Formula, Case, Theory, Remark, Result
an adatom of Se on free-standing monolayer GaSe, -, dielectric-dependent range-separated hybrid r²SCAN, the defect holds the carrier little better than the perfect sheet does; such values missed their lab check, transition level above valence band (+2/+1) -0.04 eV; transition level below conduction band (+2/+1) 3.78 eV; transition level relative to the vacuum level (+2/+1) -6.83 eV
a-In-Ga-O (In:Ga = 3:1) containing an O_i defect, "at a site where it rests at charge 0 as a peroxide ion, with O bonded to In at 2.11 Å, In at 2.13 Å, and O bonded to In at 2.12 Å, Ga at 2.14 Å", r²SCAN, "a learned potential made the glass; not checked against measurements, and a related check on crystals missed; one site in one model; includes a lasting rearrangement of the glass", transition level above valence band (0/-2) 0.66 eV